Calculated properties

compound, space group, case, method, remark, configurational energy relative to the ordered P-1 structure containing 36% unlike pairs [meV per atom]
Ru2P2SeS, P-1, P-1 order with 57% unlike pairs, DFT-LDA, doubtful: it includes the strain energy of another functional's geometry, 5.381